Computed values

interstitial H in amorphous In-Ga-Sn-O with an In:Ga:Sn atomic ratio of 4:1:1, sample mean | HSE (remark: a learned potential made the glass; the activation energy is too high, to judge by measurements on In-Ga-Zn oxides) | effective long-range hopping barrier with the deepest site as energy zero, charge +1 1.43 eV
hydrogen interstitial (H_i) in amorphous In-Si oxide with In:Si = 14:1, 152-atom model no. 5 | DD-PBE0 (remark: a learned potential made the glass; the activation energy is too high, to judge by measurements on In-Ga-Zn oxides) | effective long-range hopping barrier with the deepest site as energy zero, charge +1 1.37 eV